Simulation summary

ordered ScTa0.5Nb0.5O4 (Cmmm, No. 65), (1,1) superlattice by SevenNet-l3i5+D3(BJ) (machine-learned potential) -> bulk modulus B0 199 GPa
ordered Sn0.5Si0.5O2 (F-43m, No. 216) by SevenNet-l3i5 (machine-learned potential) -> bulk modulus B0 98 GPa
ordered RbAu3PI0.5Br0.5 (P3m1, No. 156), (1,1) superlattice by DFT (PBEsol) -> bulk modulus B0 14 GPa
Cu2NiCo (P2/m, No. 10), (1,1) superlattice by EAM (force field) -> bulk modulus B0 141 GPa
PbAg (P4/mmm, No. 123), (1,1) superlattice by DFT (PBEsol) -> bulk modulus B0 67 GPa
ordered Hf0.5Ti0.5H2 (P4/mmm, No. 123), (1,1) superlattice by MACE-MPA-0 (machine-learned potential) (remark: doubtful: it relaxed to a cell whose proportions differ from the given one's by over 8%) -> bulk modulus B0 166 GPa
ordered Cd0.75Hg0.25S0.5Te0.5 (P3m1, No. 156) by DFT-LDA -> bulk modulus B0 52 GPa
Nb5TaC6 (P-62m, No. 189) by SevenNet-0 (machine-learned potential) -> bulk modulus B0 299 GPa